DFT results

formula & symmetry & system & functional & remark & result \\
\hline
indium-doped wurtzite AlN (8.33% of cation sites) & - & (0001) film, +3% biaxial strain, Al$_{44}$In$_{4}$N$_{48}$ SQS cell, homogeneous polarization switching via the h-BN-like structure & r2SCAN meta-GGA & the same calculation in r2SCAN+rVV10 missed its lab check; real films switch at far lower fields & intrinsic coercive field from the maximum slope of the switching path, forward 27.3 MV/cm; E$_{c}$,int from the path's maximum slope, backward direction 27.2 MV/cm \\
adsorbate-free CoSi$_{2}$(111) cut to expose an intact Si-Co-Si sandwich layer & - & surface Co atom (bonded to 7 Si, and to Zr of the adsorbate; 0.6 Å below the adsorbate-free surface's top heavy atom; one of 3 alike) beside intact adsorbed Zr(NEtMe)4, 0.91 nm⁻² coverage & RPBE ΔSCF on r2SCAN+rVV10 geometries & its lab check passed, but had no case like this & Co 2p3/2 binding energy shift relative to the substrate peak -0.16 eV \\
monoclinic ordered Hf$_{0.5}$Zr$_{0.5}$O$_{2}$ & Pc & substitutional Pt impurity at the Hf site (PtHf), atomically ordered alloy, global-minimum geometry for each charge state q & r2SCAN meta-GGA & the supercell may bias an open shell's anisotropy; not checked against measurements & biaxial strain coefficient of the formation energy ((001) plane, tensile strain positive) in charge state +1, Fermi energy at the valence-band maximum -55 meV/%; strain derivative of the defect formation energy under uniaxial tension along [100], charge state +1, Fermi level at the VBM -82 meV/% \\
tetragonal HfSiO$_{4}$ & I4$_{1}$/amd & vacancy–Si complex (VO–SiHf), charge +2, Cs symmetry, local vibrational mode: the 3rd highest of 5, mostly of atoms other than the defect's Si, in a phonon gap & r2SCAN meta-GGA & its lab check passed, but had no case like this & harm. freq. 813 cm^-1; harmonic mode frequency ω at a supercell size of 96 sites 788 cm^-1 \\
the gas-phase dissociative ionization e⁻ + AlHCl2 → AlHCl⁺ + Cl + 2 e⁻ & - & - & B2GP-PLYP-D3(BJ)//ωB97X-D3(BJ) & not checked against measurements & 0 K thermochemical threshold energy 12.40 eV \\
α-cristobalite SiO2(101) with 4.9 single silanols per nm² & - & reaction O-H* + Sn(tBu)(NMe2)3 → O-Sn(tBu)(NMe2)2* + HNMe2 (first ligand exchange), 1.63 nm² cell & HSE06-D3(BJ)//r2SCAN+rVV10 & r2SCAN+rVV10 missed its lab check on barriers; no saddle was found; the barrier from the intact adsorbed state is unknown & overall reaction barrier, maximum energy rise from any state to a subsequent state, including product desorption 0.27 eV \\
orthorhombic Si$_{2}$ON$_{2}$ & Cmc2$_{1}$ & substitutional B impurity at the Si site (BSi) & r2SCAN with HSE06 band edges + a polaron self-interaction correction & this method missed its lab check on levels & no-phonon line energy for electron trapping by the defect in charge state 0 4.93 eV; Franck–Condon shift for electron capture at charge 0 0.99 eV; mean phonon energy E$_{ph}$ for capture of an electron by the 0 charge state 103 meV; lower-bound estimate of the Huang–Rhys parameter S for electron trapping in charge state 0 9.6; classical barrier height E$_{b}$ for radiationless electron capture at defect charge 0 3.93 eV; emission bandwidth at 300 K for electron capture by a center of charge 0 0.76 eV \\
the reaction AlBrI3* → AlBrI2* + I* on Al/Sc-terminated Al3Sc(111) & - & - & harmonic transition-state theory on optB88-vdW//rev-vdW-DF2 & the same calculation in rev-vdW-DF2 missed its lab check on barriers & log10 k$_{f}$(200 °C) in s⁻¹ 9.8; log10 k$_{f}$(300 °C) in s⁻¹ 10.3; log10 k$_{f}$(400 °C) in s⁻¹ 10.6; lg(k$_{rev}$/s⁻¹) at 300 °C, site-normalised, unit coverages 2.6 \\
hexagonal ZnO & P6$_{3}$mc & intrinsic I$_{1}$ fault on the (0001) plane & PBEsol on r2SCAN geometries & not checked against measurements & fault energy per unit area 26.7 mJ/m² \\
Ag adatom on free-standing graphene with a divacancy & - & - & RPBE on r2SCAN+rVV10 geometries & not checked against measurements; leaving the opening costs more & ΔE‡ for passage through the sheet from the most stable site 1.43 eV \\
Ge migration along the Σ5 (210)[001] symmetric tilt grain boundary in fcc Al & - & - & DFT (PBEsol) & the same calculation in r2SCAN missed its lab check & migration energy of the Ge–vacancy pair on Al sites along [001] 0.49 eV; migration energy of the Ge–vacancy pair on Al sites along [1$\bar{2}$0] 0.54 eV; Ge interstitial(cy) migration barrier along [001] 0.38 eV; Ge interstitial(cy) migration barrier along [1$\bar{2}$0] 0.70 eV \\
diamond cubic Si & - & In–Au complex (InSi–AuSi), total magnetization (μB): 1 for q = -1, 0 for q = -2 & HSE06 hybrid DFT & such values missed their lab check & reorganization energy in charge state -1, from the optimized geometry of charge state -2 0.13 eV; Huang-Rhys parameter for charge state -1, from the relaxed geometry of charge state -2 9.4; effective phonon energy ħΩ in charge state -1, along the -1/-2 configuration coordinate 14 meV; reorganization energy in charge state -2, from the optimized geometry of charge state -1 0.13 eV; Huang-Rhys parameter for charge state -2, from the relaxed geometry of charge state -1 9.4; effective phonon energy ħΩ in charge state -2, along the -1/-2 configuration coordinate 14 meV \\
reaction MoCp2* → Mo(cyclo[CCHCHCHCH])(Cp)* + H* on Mo(110) & - & - & r2SCAN+rVV10//rev-vdW-DF2 & this method puts whole depositions too far uphill & reaction energy with each species adsorbed separately -0.66 eV \\
AlN(10-10), with one NH2 on each top Al and one H on each top N & - & reaction N-H* + AlBr3 → N-AlBr2* + HBr (first ligand exchange), 0.93 nm² cell & r2SCAN+rVV10 & - & bond distance of the new Al-N bond in the product state 1.80 Å \\
the Si adatom on Hf/Si-terminated CuAl2-type Hf2Si(101) & - & ideal cut, lowest-energy termination & r2SCAN meta-GGA & not checked against measurements; may include the magnetism of the slab's underside; this ideal face wouldn't be stable in equilibrium & Vineyard hopping prefactor ν, [$\bar{1}$$\bar{1}$1] direction 14 THz; imaginary frequency of the transition state for diffusion along [$\bar{1}$$\bar{1}$1] (absolute value) 4.3 THz \\
amorphous mixed oxide of indium, gallium and zinc in the atomic proportions 1:1:2 & - & Ga atom (bonded to 4 O at 1.83 to 1.95 Å), defect-free quenched configuration #3 & LAK on r2SCAN geometries & such values missed their lab check; a learned potential made the glass & ⁷¹Ga NMR quadrupolar coupling parameter C_Q -27.3 MHz \\